According to PBE+D3, Ge (111) (film thickness: 19.5 Å, termination: H) has a surface energy referenced to the bulk and molecular H2 of 0.416 J/m².

At the LDA level, SiGe (001) (space group C2/c) (film thickness: 4.8 Å, termination: H) (remark: doubtful: it includes the strain energy of another functional's geometry) shows a surface energy referenced to the bulk and molecular H2 of -0.087 J/m².

At the GGA-PBE level, 2H-SiC (10-10) (film thickness: 8.0 Å, termination: H) shows a surface energy referenced to the bulk and molecular H2 of -0.047 J/m².

At the PET-OMat-S (machine-learned potential) level, Si (110) (space group Ia-3) (film thickness: 11.8 Å, termination: H) shows a surface energy referenced to the bulk and molecular H2 of 0.035 J/m².